DFT results

compound & system & method & remark & filled Kohn-Sham defect level relative to the conduction band minimum (charge -1) [eV] \\
\hline
an O vacancy holding one H in amorphous SnO2 & mean over sites & HSE06 & a learned potential made the glass; not checked against measurements; leaves out levels buried in the valence band, so may be too shallow; some of its traps are shallow in r2SCAN, and may ionise in a larger cell & -0.64 \\